DFT results

Formula	Theory	Remark	Segregation energy from its most stable site in bulk Ir (negative if bound) [eV]
Mg diffusion along the Σ5(210)[001] STGB in fcc Ir	RPBE	the same calculation in r2SCAN missed its lab check	-0.59